{"compound": "the reaction Ta(NH2)Cl* → TaCl* + NH2* on N-terminated ε-TaN(10-11)", "method": "rev-vdW-DF2", "remark": "this method puts whole depositions too far uphill", "ΔrE for separately adsorbed species [eV]": -0.06}